Relaxed structures from a DFT study of an ordered monolayer of the carboxylic acid C13H26O2 (R-COOH → RCOO* + H*, R = dodecyl, H* on a surface anion) on bare hexagonal La2O3(0001)

They can include metastable forms, forms that only their symmetry keeps from distorting, and reference structures, such as a clean host or a free molecule. Many lattices were held, and may come from another functional. Learned potentials proposed many of the starting structures, and made any amorphous part.

A slab (26 C, 52 H, 12 La and 22 O atoms), relaxed in rev-vdW-DF2 with the first 15 atoms held:
112
Lattice="-5.893 -3.4023 0 0 -6.8046 0 0 0 48" pbc="T T F"
O -1.966 -5.671 1
O -3.93 -2.269 1
O -0.001 -2.269 1
La -3.93 -4.537 1.603
La -0.001 -4.537 1.603
La -1.965 -1.135 1.603
O -3.931 -6.804 3.106
O -0.002 -6.804 3.106
O -1.966 -3.402 3.106
La -1.969 -5.674 4.585
La -3.933 -2.271 4.585
La -0.005 -2.271 4.585
O -3.933 -4.539 5.241
O -0.004 -4.539 5.241
O -1.968 -1.137 5.241
O -3.918 -9.048 7.05
O -1.937 -5.715 7.055
O -0.061 -2.257 7.054
La -1.998 -7.949 7.691
La -3.901 -4.581 7.732
La -0.004 -4.519 7.716
O -5.458 -3.254 9.12
O -4.309 -6.645 9.316
O -2.182 -3.717 9.434
H -0.382 -6.958 9.623
O -1.746 -7.687 10.14
La -3.843 -8.917 10.787
La -0.1 -2.478 10.889
La -2.142 -5.568 11.124
O -0.085 -4.752 11.295
O -4.237 -4.343 11.696
O -3.719 -7.046 12.487
O -2.031 -2.843 12.634
H -4.285 -4.463 12.68
O -0.918 -0.933 12.991
C -1.535 -1.943 13.442
C -4.241 -6.855 13.682
H -0.008 -4.73 13.853
H -4.381 -8.978 13.956
O -4.256 -5.733 14.226
C -4.894 -8.069 14.312
C -1.644 -2.144 14.937
H -1.785 -4.3 14.97
H -3.331 -3.508 14.972
H -0.609 -2.065 15.317
H -2.157 -1.249 15.339
C -2.319 -3.433 15.395
C -5.002 -8.07 15.834
H -0.85 -5.943 15.914
H -5.226 -3.414 15.914
H -5.526 -7.161 16.171
C -5.721 -9.325 16.333
H -3.996 -8.008 16.283
H -2.642 -5.727 16.916
H -4.149 -4.847 16.927
C -2.398 -3.577 16.918
H -1.38 -3.567 17.349
H -2.899 -2.69 17.348
C -3.135 -4.844 17.361
C -5.787 -9.445 17.856
H -1.659 -7.289 17.913
H -0.153 -1.384 17.881
H -4.763 -9.446 18.271
H -0.378 -5.147 18.282
C -0.634 -0.493 18.324
H -3.502 -7.165 18.852
H -4.999 -6.253 18.889
C -3.22 -5.017 18.879
C -3.977 -6.277 19.308
H -2.202 -5.037 19.308
H -3.703 -4.129 19.326
H -0.987 -2.795 19.845
C -0.697 -0.651 19.844
H -2.48 -1.877 19.886
H -1.167 -6.56 20.288
H -5.565 -4.075 20.255
C -1.454 -1.901 20.296
H -4.35 -8.61 20.8
H -5.84 -7.687 20.845
C -4.053 -6.464 20.825
H -3.031 -6.495 21.243
C -4.816 -7.719 21.258
H -4.523 -5.574 21.281
H -1.814 -4.215 21.804
H -3.303 -3.292 21.848
C -1.517 -2.072 21.816
H -0.492 -2.101 22.225
C -2.279 -3.322 22.26
H -1.982 -1.177 22.267
C -4.886 -7.905 22.776
H -0.778 -5.728 22.795
H -5.179 -3.246 22.756
C -5.648 -9.159 23.21
H -3.862 -7.938 23.189
H -5.353 -7.015 23.235
H -2.629 -5.649 23.742
H -4.124 -4.738 23.765
C -2.349 -3.507 23.778
C -3.11 -4.767 24.199
H -1.327 -3.537 24.194
H -2.821 -2.62 24.237
C -5.718 -9.337 24.729
H -1.611 -7.195 24.809
H -0.092 -1.301 24.776
H -4.694 -9.351 25.138
H -0.304 -5.046 25.176
C -0.571 -0.391 25.17
C -3.208 -4.963 25.713
H -3.762 -5.883 25.964
H -2.211 -5.04 26.174
H -3.727 -4.121 26.195
H -0.601 -0.481 26.268

A slab (26 C, 52 H, 12 La and 22 O atoms), relaxed in rev-vdW-DF2 with the first 15 atoms held:
112
Lattice="-5.893 -3.4023 0 0 -6.8046 0 0 0 48" pbc="T T F"
O -1.966 -5.671 1
O -3.93 -2.269 1
O -0.001 -2.269 1
La -3.93 -4.537 1.603
La -0.001 -4.537 1.603
La -1.965 -1.135 1.603
O -3.931 -6.804 3.106
O -0.002 -6.804 3.106
O -1.966 -3.402 3.106
La -1.969 -5.674 4.585
La -3.933 -2.271 4.585
La -0.005 -2.271 4.585
O -3.933 -4.539 5.241
O -0.004 -4.539 5.241
O -1.968 -1.137 5.241
O -3.92 -9.015 7.041
O -0.07 -2.282 7.037
O -1.927 -5.717 7.072
La -5.891 -7.927 7.723
La -3.918 -4.573 7.692
La -1.976 -1.152 7.719
O -5.52 -3.322 9.018
O -4.208 -6.581 9.318
O -2.289 -3.596 9.361
H -0.349 -6.985 9.66
O -1.72 -7.733 10.269
La -3.856 -8.927 10.725
La -2.275 -5.554 10.921
O -0.152 -4.821 10.981
La -0.134 -2.553 10.952
O -4.342 -4.315 11.646
O -3.934 -7.071 12.369
H -4.44 -4.242 12.618
O -2.265 -2.955 12.82
O -2.187 -6.158 13.416
O -0.359 -1.953 13.412
C -3.316 -6.718 13.46
C -1.445 -2.534 13.726
H -5.808 -8.1 14.266
H -4.343 -9.059 14.408
C -4.023 -6.94 14.759
C -4.88 -8.203 14.853
H -4.66 -6.047 14.9
H -3.501 -3.955 15.234
C -1.738 -2.691 15.218
H -1.987 -4.829 15.314
H -2.274 -1.776 15.522
H -3.269 -6.912 15.558
C -2.498 -3.932 15.692
H -0.764 -2.621 15.729
H -1.002 -6.383 16.154
H -5.359 -3.823 16.226
C -5.175 -8.473 16.326
H -5.738 -7.62 16.745
C -0.016 -6.367 16.651
H -4.216 -8.466 16.877
C -2.62 -4.001 17.226
H -4.331 -5.331 17.289
H -2.78 -6.149 17.366
H -3.151 -3.11 17.603
C -3.323 -5.265 17.737
H -1.612 -3.945 17.676
H -1.889 -7.847 18.158
C -0.168 -6.533 18.163
H -0.349 -1.883 18.194
H -0.703 -5.658 18.572
H -5.059 -3.094 18.629
C -0.878 -1.004 18.604
H -3.639 -7.539 19.279
H -5.173 -6.69 19.259
C -3.445 -5.382 19.26
C -4.162 -6.663 19.704
H -2.438 -5.347 19.715
H -3.974 -4.502 19.666
C -0.981 -1.127 20.123
H -1.194 -3.278 20.169
H -2.72 -2.412 20.159
H -1.497 -7.043 20.529
H -5.861 -4.501 20.562
C -1.701 -2.39 20.589
H -4.5 -8.985 21.219
C -4.273 -6.83 21.223
H -0.128 -4.709 21.218
C -5.006 -8.106 21.655
H -3.262 -6.82 21.668
H -4.784 -5.95 21.653
H -2.016 -4.671 22.144
H -3.534 -3.792 22.147
C -1.784 -2.521 22.109
H -0.766 -2.507 22.535
H -2.284 -1.63 22.528
C -2.513 -3.781 22.571
C -5.106 -8.277 23.175
H -0.968 -6.145 23.186
H -5.347 -3.626 23.179
C -5.844 -9.546 23.616
H -4.091 -8.276 23.61
H -5.606 -7.394 23.61
H -2.836 -6.089 24.137
H -4.358 -5.199 24.145
C -2.592 -3.925 24.09
C -3.328 -5.188 24.529
H -1.574 -3.919 24.512
H -3.087 -3.036 24.517
C -0.042 -6.312 25.138
H -1.817 -7.593 25.216
H -0.287 -1.682 25.197
H -0.543 -5.429 25.573
H -3.377 -5.281 25.626
H -4.917 -2.912 25.566
C -0.778 -0.775 25.58
H -0.811 -0.854 26.678

A slab (26 C, 52 H, 12 La and 22 O atoms), relaxed in rev-vdW-DF2 with the first 15 atoms held:
112
Lattice="-5.893 -3.4023 0 0 -6.8046 0 0 0 48" pbc="T T F"
O -1.966 -5.671 1
O -3.93 -2.269 1
O -0.001 -2.269 1
La -3.93 -4.537 1.603
La -0.001 -4.537 1.603
La -1.965 -1.135 1.603
O -3.931 -6.804 3.106
O -0.002 -6.804 3.106
O -1.966 -3.402 3.106
La -1.969 -5.674 4.585
La -3.933 -2.271 4.585
La -0.005 -2.271 4.585
O -3.933 -4.539 5.241
O -0.004 -4.539 5.241
O -1.968 -1.137 5.241
O -3.867 -9.03 7.031
O -0.051 -2.273 7.048
O -2.002 -5.721 7.074
La -0.012 -4.581 7.72
La -3.984 -4.512 7.713
La -1.929 -1.133 7.711
O -5.544 -9.971 9.122
O -4.416 -6.722 9.448
O -2.184 -3.854 9.433
O -1.924 -1.196 10.233
La -3.964 -2.303 10.697
La -2.293 -5.808 10.786
La -0.205 -2.525 10.968
O -0.264 -4.923 11.646
O -4.271 -4.491 11.673
O -3.898 -7.203 12.391
H -0.208 -4.983 12.621
H -4.128 -4.396 12.638
O -2.384 -2.942 12.957
C -3.289 -6.773 13.447
O -2.189 -6.154 13.36
O -0.398 -2.026 13.429
C -1.497 -2.559 13.8
H -4.361 -9.058 14.465
H -5.812 -8.046 14.463
C -3.96 -6.944 14.78
H -4.577 -6.035 14.912
C -4.833 -8.188 14.954
C -1.704 -2.717 15.307
H -2.005 -4.85 15.361
H -3.495 -3.934 15.365
H -3.179 -6.902 15.552
H -2.202 -1.796 15.656
C -2.475 -3.949 15.785
H -0.704 -2.685 15.768
H -0.938 -6.295 16.304
H -5.333 -3.804 16.308
C -5.052 -8.465 16.439
C -5.83 -9.736 16.769
H -4.065 -8.512 16.935
H -5.555 -7.596 16.902
C -2.54 -4.056 17.317
H -2.759 -6.202 17.419
H -4.285 -5.337 17.382
H -1.515 -4.046 17.729
H -3.025 -3.158 17.738
C -3.269 -5.308 17.815
H -1.806 -7.815 18.263
C -0.058 -6.536 18.279
H -0.284 -1.884 18.264
H -0.563 -5.66 18.724
H -4.939 -3.135 18.723
C -0.791 -1.003 18.699
H -3.598 -7.6 19.333
H -5.116 -6.724 19.342
C -3.367 -5.447 19.337
C -4.1 -6.721 19.775
H -2.352 -5.437 19.775
H -3.873 -4.563 19.765
H -1.128 -3.311 20.226
H -2.641 -2.424 20.24
C -0.884 -1.162 20.217
H -1.381 -7.079 20.647
H -5.76 -4.561 20.648
C -1.62 -2.423 20.663
H -4.449 -9.053 21.274
C -4.195 -6.901 21.292
H -0.065 -4.758 21.293
C -4.94 -8.17 21.721
H -3.178 -6.909 21.724
H -4.688 -6.018 21.736
H -1.953 -4.726 22.196
H -3.46 -3.83 22.215
C -1.696 -2.578 22.182
C -2.438 -3.835 22.634
H -0.675 -2.583 22.602
H -2.183 -1.687 22.618
C -5.028 -8.351 23.24
H -5.287 -3.697 23.236
H -0.901 -6.204 23.253
C -5.775 -9.615 23.679
H -4.009 -8.362 23.666
H -5.516 -7.465 23.685
H -2.77 -6.155 24.185
H -4.286 -5.254 24.21
C -2.512 -3.991 24.153
C -3.253 -5.253 24.586
H -1.491 -3.996 24.569
H -2.998 -3.103 24.589
C -5.861 -9.788 25.201
H -1.751 -7.655 25.281
H -0.226 -1.755 25.251
H -0.462 -5.501 25.641
H -4.841 -2.994 25.624
C -0.71 -0.846 25.64
H -3.295 -5.352 25.683
H -0.738 -0.93 26.738

A slab (12 La and 18 O atoms), relaxed in rev-vdW-DF2 with the first 15 atoms held:
30
Lattice="-5.893 -3.4023 0 0 -6.8046 0 0 0 48" pbc="T T F"
O -1.966 -5.671 1
O -3.93 -2.269 1
O -0.001 -2.269 1
La -3.93 -4.537 1.603
La -0.001 -4.537 1.603
La -1.965 -1.135 1.603
O -3.931 -6.804 3.106
O -0.002 -6.804 3.106
O -1.966 -3.402 3.106
La -1.969 -5.674 4.585
La -3.933 -2.271 4.585
La -0.005 -2.271 4.585
O -3.933 -4.539 5.241
O -0.004 -4.539 5.241
O -1.968 -1.137 5.241
O -1.97 -5.678 7.03
O -3.931 -2.271 7.037
O -0.008 -2.268 7.03
La -3.932 -4.541 7.69
La -0.005 -4.537 7.691
La -1.968 -1.137 7.695
O -3.95 -6.804 9.177
O -0.001 -6.802 9.184
O -1.967 -3.42 9.175
La -1.967 -5.67 10.692
La -3.94 -2.274 10.689
La -0.001 -2.273 10.692
O -3.934 -4.54 11.31
O -0.007 -4.54 11.316
O -1.972 -1.139 11.289

A slab (26 C, 52 H, 16 La and 28 O atoms), relaxed in rev-vdW-DF2 with the first 20 atoms held:
122
Lattice="3.9286 6.8046 0 -3.9286 6.8046 0 0 0 48" pbc="T T F"
O -0.001 4.536 1
O -1.966 7.938 1
O 1.963 7.938 1
O -0.001 11.341 1
La -0.001 2.267 1.603
La -1.965 5.67 1.603
La 1.963 5.67 1.603
La -0.001 9.072 1.603
O 1.962 3.402 3.106
O -0.002 6.805 3.106
O 3.926 6.805 3.106
O 1.962 10.207 3.106
La -0.005 4.533 4.585
La -1.969 7.936 4.585
La 1.96 7.936 4.585
La -0.005 11.338 4.585
O -0.004 2.265 5.241
O -1.969 5.668 5.241
O 1.96 5.668 5.241
O -0.004 9.07 5.241
O 0.017 4.553 6.959
O -1.947 7.955 6.96
O 1.921 7.909 7.244
O -0.044 11.312 7.246
La 0.035 2.294 7.709
La -1.929 5.696 7.708
La 1.893 5.619 7.762
La -0.071 9.021 7.758
O 1.637 3.191 9.248
O -0.33 6.587 9.249
O -1.574 3.734 9.386
O -3.541 7.141 9.384
O 2.176 5.683 10.288
O 0.212 9.081 10.281
La 0.119 4.676 10.725
La 2.159 7.944 10.681
La -1.845 8.077 10.721
La 0.192 11.34 10.675
O 0.018 2.404 11.773
O -1.957 5.807 11.771
O 0.699 6.674 12.569
O -1.255 10.077 12.566
H -0.035 2.162 12.718
H -2.001 5.566 12.717
O 2.887 6.907 12.989
O 0.939 10.281 12.973
C 1.731 6.494 13.321
C -0.221 9.885 13.312
H 0.472 4.045 13.992
H -1.487 7.445 13.992
H -0.559 5.381 14.531
H -2.517 8.785 14.527
C -0.392 9.185 14.648
C 1.565 5.785 14.652
C 0.374 4.837 14.758
C -1.585 8.239 14.756
H 2.512 5.266 14.872
H 0.554 8.667 14.876
H 1.479 6.581 15.419
H -0.481 9.986 15.409
H -0.833 2.43 15.57
H -2.795 5.835 15.568
H 0.122 0.384 16.068
H -1.845 3.784 16.072
C 0.277 4.201 16.145
C -1.686 7.606 16.144
C -0.906 3.249 16.313
C -2.869 6.654 16.311
H 1.217 3.663 16.371
H -0.746 7.068 16.374
H 0.205 5.004 16.906
H -1.759 8.41 16.903
H 1.787 7.713 17.206
H -0.178 11.118 17.202
C -0.991 2.665 17.724
H 2.769 5.69 17.713
C -2.956 6.069 17.721
H 0.806 9.089 17.716
C 1.742 8.543 17.939
C -0.223 11.948 17.935
H -0.056 2.119 17.954
H -2.021 5.522 17.951
H -1.039 3.494 18.458
H -3.004 6.898 18.455
H 0.517 6.207 18.828
H -1.448 9.61 18.826
H 1.499 4.182 19.329
H -0.465 7.583 19.331
C -0.297 11.365 19.346
C 1.667 7.962 19.35
C 0.469 7.036 19.561
H 2.602 7.414 19.573
C -1.495 10.44 19.559
H 0.638 10.817 19.568
H 1.624 8.79 20.085
H -0.339 12.193 20.081
H -0.75 4.692 20.438
H -2.714 8.098 20.438
H 0.22 2.66 20.943
H -1.746 6.059 20.94
C 0.384 6.456 20.973
C -1.578 9.861 20.971
C 1.159 2.121 21.173
C -0.808 5.52 21.173
H 1.32 5.913 21.203
H -0.642 9.318 21.2
H 0.329 7.282 21.709
H -1.632 10.688 21.706
H 1.888 9.965 22.046
H -0.074 13.371 22.043
C -0.893 4.935 22.583
H 2.862 7.925 22.605
C -2.853 8.339 22.583
H 0.892 11.325 22.602
C -0.114 0.592 22.766
C -2.083 3.993 22.767
H 0.047 4.4 22.809
H -1.912 7.803 22.806
H 1.016 2.357 23.318
H -0.954 5.759 23.318
H 3.79 6.96 23.777
H 1.818 10.364 23.779

A slab (26 C, 52 H, 16 La and 28 O atoms), relaxed in rev-vdW-DF2 with the first 20 atoms held:
122
Lattice="3.9286 6.8046 0 -3.9286 6.8046 0 0 0 48" pbc="T T F"
O -0.001 4.536 1
O -1.966 7.938 1
O 1.963 7.938 1
O -0.001 11.341 1
La -0.001 2.267 1.603
La -1.965 5.67 1.603
La 1.963 5.67 1.603
La -0.001 9.072 1.603
O 1.962 3.402 3.106
O -0.002 6.805 3.106
O 3.926 6.805 3.106
O 1.962 10.207 3.106
La -0.005 4.533 4.585
La -1.969 7.936 4.585
La 1.96 7.936 4.585
La -0.005 11.338 4.585
O -0.004 2.265 5.241
O -1.969 5.668 5.241
O 1.96 5.668 5.241
O -0.004 9.07 5.241
O 0.014 4.552 6.959
O -1.945 7.957 6.96
O -0.041 11.313 7.225
O 1.917 7.911 7.273
La 0.037 2.292 7.704
La 1.897 5.611 7.748
La -1.931 5.697 7.715
La -0.077 9.032 7.774
O 1.632 3.159 9.241
O -0.334 6.615 9.264
O -1.568 3.745 9.379
O -3.53 7.115 9.399
O 2.163 5.66 10.233
O 0.224 9.119 10.322
La 2.158 7.924 10.633
La 0.117 4.664 10.714
La -1.835 8.082 10.73
La 0.191 11.387 10.736
O -0.031 2.388 11.781
O -1.887 5.808 11.789
O 0.799 6.728 12.561
O -1.318 10.057 12.57
H 0.012 2.169 12.732
H -2.008 5.572 12.73
O 3.021 6.647 12.851
O 0.822 10.469 13.095
C 1.838 6.415 13.258
C -0.305 9.947 13.361
H 0.431 4.093 13.978
H -1.612 7.484 13.994
H -0.515 5.491 14.514
C 1.63 5.772 14.619
H -2.589 8.846 14.571
C 0.384 4.893 14.741
C -0.453 9.181 14.662
C -1.668 8.269 14.772
H 0.483 8.619 14.818
H 2.545 5.213 14.872
H 1.572 6.601 15.354
H -0.913 2.535 15.543
H -0.475 9.94 15.469
H -2.93 5.889 15.575
H 0.034 0.464 16.1
H -1.882 3.914 16.056
C 0.255 4.265 16.129
C -1.763 7.622 16.153
C -0.959 3.351 16.293
C -2.971 6.704 16.325
H 1.175 3.696 16.364
H -0.836 7.054 16.361
H 0.206 5.071 16.889
H -1.801 8.419 16.922
H 1.693 7.821 17.179
H -0.311 11.185 17.224
C -1.056 2.755 17.699
H 2.662 5.773 17.738
C -3.058 6.117 17.734
H 0.734 9.21 17.697
H -0.129 2.192 17.923
C 1.664 8.65 17.914
H -2.131 5.554 17.956
C -0.338 12.016 17.956
H -1.088 3.579 18.44
H -3.085 6.945 18.471
H 0.421 6.319 18.812
H -1.577 9.693 18.856
H -0.547 7.701 19.33
C 1.589 8.067 19.325
H 1.384 4.271 19.371
C -0.411 11.44 19.369
C 0.387 7.148 19.547
H 2.522 7.513 19.544
C -1.612 10.522 19.59
H 0.523 10.887 19.589
H 1.555 8.895 20.06
H -0.445 12.271 20.101
H -0.824 4.803 20.443
H -2.825 8.182 20.478
H 0.117 2.744 20.997
H -1.811 6.17 20.963
C 0.32 6.566 20.959
C -1.682 9.942 21.002
C 1.057 2.203 21.216
C -0.869 5.631 21.179
H 1.258 6.022 21.176
H -0.744 9.398 21.223
H 2.201 3.965 21.738
H 0.277 7.392 21.696
H 3.779 6.639 22.088
H 1.859 10.065 22.066
C -0.928 5.043 22.59
C -2.938 8.418 22.625
H 2.78 7.982 22.679
H 0.862 11.412 22.653
C -0.187 0.658 22.819
C -2.105 4.089 22.793
H 0.02 4.517 22.8
H -1.99 7.89 22.839
H -0.985 5.867 23.326
H 0.93 2.434 23.363
H -2.103 3.648 23.803
H 3.739 7.016 23.826

A slab (26 C, 52 H, 16 La and 28 O atoms), relaxed in rev-vdW-DF2 with the first 20 atoms held:
122
Lattice="-7.8573 0 0 0 -6.8046 0 0 0 48" pbc="T T F"
O -5.894 -5.671 1
O -1.966 -5.671 1
O -3.93 -2.268 1
O -0.001 -2.268 1
La -3.93 -4.537 1.603
La -0.001 -4.537 1.603
La -5.894 -1.135 1.603
La -1.965 -1.135 1.603
O -5.895 -3.402 3.106
O -1.966 -3.402 3.106
O -3.931 0 3.106
O -0.002 0 3.106
La -5.898 -5.674 4.585
La -1.969 -5.674 4.585
La -3.933 -2.271 4.585
La -0.005 -2.271 4.585
O -3.933 -4.539 5.241
O -0.004 -4.539 5.241
O -5.897 -1.137 5.241
O -1.969 -1.137 5.241
O -5.969 -5.636 7.014
O -3.859 -2.235 7.012
O -1.93 -5.725 7.127
O -0.041 -2.321 7.13
La -0.01 -4.554 7.746
La -3.972 -4.53 7.697
La -1.965 -1.152 7.75
La -5.852 -1.127 7.698
O -4.251 -6.633 9.292
O -2.454 -3.662 9.329
O -5.565 -3.228 9.301
O -7.364 -0.262 9.335
O -0.019 -4.382 10.319
O -1.941 -0.98 10.327
La -5.966 -5.65 10.661
La -3.847 -2.251 10.667
La -1.971 -5.509 10.805
La -7.843 -2.108 10.802
O -4.015 -4.585 11.822
O -5.797 -1.174 11.818
O -0.372 -6.526 12.526
O -1.586 -3.13 12.518
H -4.309 -4.563 12.754
H -5.505 -1.157 12.751
O -6.473 -5.292 13.208
O -3.344 -1.91 13.22
C -7.439 -6.075 13.446
C -2.363 -2.677 13.448
H -2.544 -5.257 14.443
H -7.155 -1.853 14.431
C -7.642 -6.581 14.858
C -2.125 -3.164 14.861
H -5.757 -0.876 14.937
H -0.854 -6.797 15.015
H -3.967 -4.33 14.969
H -1.046 -3.338 15.008
C -2.884 -4.473 15.147
C -6.832 -1.057 15.13
H -7.325 -5.795 15.564
H -2.464 -2.387 15.566
H -6.952 -3.648 16.154
H -2.704 -0.252 16.17
C -2.652 -4.936 16.586
C -7.027 -1.528 16.572
H -4.245 -6.409 16.732
H -5.406 -2.974 16.675
H -1.566 -4.893 16.805
H -0.252 -1.506 16.812
C -3.151 -6.347 16.892
C -6.497 -2.931 16.864
H -3.127 -4.218 17.281
H -6.551 -0.804 17.26
H -7.148 -5.459 17.918
H -2.446 -2.064 17.924
C -2.804 -6.777 18.32
H -5.467 -5.076 18.315
C -6.798 -3.364 18.301
H -4.117 -1.697 18.375
H -1.733 -6.559 18.51
H -0.008 -3.157 18.523
C -6.516 -4.838 18.583
C -3.062 -1.449 18.609
H -3.369 -6.154 19.039
H -6.219 -2.736 19.004
H -2.228 -3.906 19.667
H -7.315 -0.494 19.677
C -6.773 -5.235 20.037
H -3.94 -3.653 20.03
H -5.588 -0.24 19.96
C -2.754 -1.843 20.053
C -6.596 -6.73 20.299
H -7.801 -4.933 20.323
C -2.918 -3.339 20.323
H -1.717 -1.538 20.302
H -6.095 -4.662 20.697
H -3.409 -1.27 20.737
H -2.128 -5.792 21.397
H -7.336 -2.378 21.415
H -3.847 -5.544 21.72
H -5.603 -2.131 21.657
C -2.669 -3.731 21.779
C -6.776 -0.316 21.766
C -2.833 -5.228 22.039
C -6.601 -1.813 22.021
H -1.648 -3.417 22.075
H -7.781 0 22.11
H -6.054 -6.556 22.387
H -3.359 -3.166 22.435
H -2.089 -0.906 23.134
H -7.279 -4.296 23.158
H -5.54 -4.021 23.398
C -2.618 -5.626 23.499
C -6.748 -2.206 23.492
H -3.817 -0.643 23.451
C -6.544 -3.703 23.727
C -2.802 -0.319 23.737
H -1.603 -5.32 23.814
H -7.749 -1.905 23.851
H -3.319 -5.057 24.139
H -6.022 -1.631 24.096
H -6.649 -3.968 24.79
H -2.65 -0.589 24.794

A slab (16 La and 24 O atoms), relaxed in rev-vdW-DF2 with the first 20 atoms held:
40
Lattice="-7.8573 0 0 0 -6.8046 0 0 0 48" pbc="T T F"
O -5.894 -5.671 1
O -1.966 -5.671 1
O -3.93 -2.268 1
O -0.001 -2.268 1
La -3.93 -4.537 1.603
La -0.001 -4.537 1.603
La -5.894 -1.135 1.603
La -1.965 -1.135 1.603
O -5.895 -3.402 3.106
O -1.966 -3.402 3.106
O -3.931 0 3.106
O -0.002 0 3.106
La -5.898 -5.674 4.585
La -1.969 -5.674 4.585
La -3.933 -2.271 4.585
La -0.005 -2.271 4.585
O -3.933 -4.539 5.241
O -0.004 -4.539 5.241
O -5.897 -1.137 5.241
O -1.969 -1.137 5.241
O -5.899 -5.674 7.028
O -1.969 -5.674 7.03
O -3.933 -2.271 7.029
O -0.006 -2.271 7.03
La -3.934 -4.539 7.689
La -0.005 -4.54 7.689
La -5.898 -1.137 7.689
La -1.969 -1.137 7.689
O -5.896 -3.406 9.172
O -1.972 -3.406 9.174
O -3.936 -0.003 9.175
O -0.004 -0.004 9.174
La -5.899 -5.675 10.685
La -1.972 -5.673 10.684
La -3.935 -2.272 10.683
La -0.007 -2.271 10.684
O -3.935 -4.54 11.299
O -0.007 -4.539 11.296
O -5.9 -1.138 11.298
O -1.971 -1.137 11.296

A slab (26 C, 52 H, 20 La and 34 O atoms), relaxed in rev-vdW-DF2 with the first 25 atoms held:
132
Lattice="-9.8216 3.4023 0 0 -6.8046 0 0 0 48" pbc="T T F"
O -1.966 -5.671 1
O -7.859 -2.269 1
O -3.93 -2.269 1
O -0.001 -2.269 1
O -5.894 1.134 1
La -3.93 -4.537 1.603
La -0.001 -4.537 1.603
La -5.894 -1.135 1.603
La -1.965 -1.135 1.603
La -7.858 2.267 1.603
O -5.895 -3.402 3.106
O -1.966 -3.402 3.106
O -7.859 0 3.106
O -3.931 0 3.106
O -0.002 0 3.106
La -1.969 -5.674 4.585
La -7.862 -2.271 4.585
La -3.933 -2.271 4.585
La -0.005 -2.271 4.585
La -5.898 1.131 4.585
O -3.933 -4.539 5.241
O -0.004 -4.539 5.241
O -5.897 -1.137 5.241
O -1.968 -1.137 5.241
O -7.861 2.265 5.241
O -3.955 -2.302 7.019
O -7.91 -2.229 7.029
O -9.793 1.099 6.997
O -5.846 1.124 7.073
O -1.969 -5.617 7.263
La -5.904 -1.174 7.703
La -1.952 -1.177 7.72
La -9.808 -1.084 7.72
La -7.836 2.281 7.723
La -3.975 -4.5 7.754
O -6.236 -3.226 9.183
O -1.934 -2.881 9.339
O -3.861 -0.419 9.385
O -7.597 0.181 9.368
O -9.683 2.903 9.371
O -0.072 -4.669 10.185
O -3.975 -4.63 10.232
La -1.986 -5.771 10.72
La -3.879 -2.353 10.746
La -9.76 1.005 10.702
La -7.852 -2.312 10.776
La -5.803 0.852 10.799
O -5.877 -1.311 11.482
O -1.868 -1.209 11.793
O -7.616 2.218 11.841
O -2.635 -4.006 12.643
O -8.8 -0.467 12.72
O -9.716 -2.518 12.8
H -1.884 -1.045 12.756
O -3.791 0.881 12.755
H -7.88 2.118 12.777
C -3.557 -4.733 13.16
C -9.497 -1.367 13.315
H -5.014 -2.277 13.354
H -0.975 -2.535 14.069
H -5.412 -4.664 14.204
C -4.427 -4.169 14.268
C -4.58 -2.65 14.303
H -3.591 -2.172 14.417
H -6.164 -0.348 14.536
C -0.249 -4.456 14.688
H -1.194 -5.013 14.793
C -0.451 -2.963 14.943
H -9.293 0.946 14.998
H -3.988 -4.527 15.222
H -6.496 -2.697 15.301
C -5.512 -2.204 15.428
H -9.378 -1.49 15.436
C -5.715 -0.691 15.488
H -1.955 -0.741 15.452
H -4.728 -0.193 15.557
H -7.218 1.643 15.862
H -2.246 -3.171 16.133
C -1.27 -2.654 16.195
H -5.119 -2.563 16.401
C -1.502 -1.153 16.377
H -0.526 -0.641 16.483
H -7.582 -0.752 16.582
C -6.59 -0.267 16.667
H -3.037 -5.693 16.798
C -6.777 1.243 16.797
H -5.789 1.73 16.899
H -0.768 -3.066 17.093
H -8.268 -3.241 17.202
H -3.378 -1.298 17.449
C -2.395 -0.801 17.567
H -6.149 -0.657 17.607
C -2.603 0.703 17.733
H -1.619 -5.605 17.847
H -8.65 1.157 17.877
C -7.659 1.639 17.981
H -4.149 -3.809 18.147
C -7.841 -3.657 18.137
H -6.851 -3.176 18.254
H -1.958 -1.217 18.496
H -9.36 -1.349 18.552
H -4.488 0.588 18.791
C -3.502 1.077 18.91
H -7.222 1.227 18.912
C -3.695 -4.22 19.071
H -2.707 -3.731 19.163
H -9.726 3.049 19.197
C -8.736 -3.275 19.316
H -5.198 -1.92 19.496
C -8.921 -1.768 19.48
H -7.932 -1.283 19.587
H -3.072 0.661 19.843
H -0.609 -2.845 19.91
H -5.551 -4.332 20.178
H -8.309 -3.695 20.248
C -4.564 -3.84 20.27
C -4.764 -2.333 20.429
H -3.779 -1.841 20.546
H -0.967 -5.284 20.561
C -9.804 -1.391 20.67
C -0.17 -3.284 20.822
H -6.303 -0.019 20.846
H -9.026 0.623 20.995
H -4.108 -4.246 21.194
H -6.645 -2.454 21.485
C -5.663 -1.96 21.609
H -9.359 -1.804 21.595
H -0.835 -3.037 21.665
C -5.859 -0.452 21.758
H -4.897 0.059 21.927
H -5.23 -2.373 22.539
H -6.523 -0.208 22.602
